Simulation summary

Task: estimate the r2SCAN+rVV10 result for hexagonal RbS (space group P-62m).
Answer: K0 20 GPa

Task: estimate the r²SCAN result for tetragonal SrRu2P2 (space group I4/mmm).
Answer: mass per unit volume 6.34 g/cc, cohesive energy 5.28 eV/atom and density of states at the Fermi level 0.31 per eV per atom

Task: estimate the r²SCAN result for trigonal Be2AlSi2O7F (space group P312).
Answer: average volume per atom 9.4 A^3/atom

Q: What does r2SCAN+rVV10 give for orthorhombic Th2AsTeCl3 (space group Cmcm)?
A: The mass per unit volume is 7.13 g/cc and the cohesive energy is 5.13 eV/atom.

Q: What does r²SCAN give for trigonal LaRhSbO6 (space group P312)?
A: The average volume per atom is 13.8 A^3/atom.

Q: What does GW (G0W0@r2SCAN) give for spinel Y2CdTe4 (start: r²SCAN)?
A: The calculated VBM–CBM gap is 1.12 eV.

Task: estimate the r2SCAN+U result for tetragonal Cr2SbO6 (space group P42/mnm).
Answer: average volume per atom 10.3 A^3/atom

Q: What does GGA-PBE give for orthorhombic Er2CuSi3 (space group Fmmm)?
A: The average volume per atom is 18.3 A^3/atom.